formula; case; theory; remark; result
C_O-F complex near the a-HfO2/a-In2O3 interface; within non-crystalline In2O3, 6.4 Å from interface no. 1; r2SCAN meta-GGA; "one site in one model; includes a wider rearrangement of the stack; an unsure charge correction; not checked against measurements"; "passivation reaction energy referenced to F2 molecules, with the Fermi level at mid-gap of amorphous In2O3 (negative = exothermic) -0.47 eV; reaction energy for passivating the defect with HF and liberating 1/2 H2, Fermi level at the middle of the amorphous In2O3 band gap (exothermic negative) 2.34 eV"
gaseous SnF⁻; triplet, anion of: tin monofluoride; ωB97X-D3(BJ); -; Sn–F interatomic distance 2.041 angstrom
H-covered 4H-SiC(000-1); reaction SiH3(g) + H* → SiH4(g) (abstraction by a radical) at a surface C atom, 0.98 nm² cell; transition-state theory on rev-vdW-DF2//r2SCAN+rVV10; r2SCAN+rVV10 missed its lab check on barriers; "log_10 r for barrier crossing from the gas phase (r in s⁻¹ per unoccupied site, p = 1 Torr, T = 1100 °C) 3.7; log_10 r for barrier crossing from the gas phase (r in s⁻¹ per unoccupied site, p = 1 Torr, T = 1350 °C) 4.0; log_10 r for barrier crossing from the gas phase (r in s⁻¹ per unoccupied site, p = 1 Torr, T = 1600 °C) 4.2"
gas-phase dissociative electron attachment e⁻ + IrCp(PF3) → IrCp + PF3⁻; -; B2GP-PLYP-D3(BJ)//ωB97X-D3(BJ); "not checked against measurements; a ground state's spin is unsure"; 0 K thermochemical limit for the reaction 3.36 eV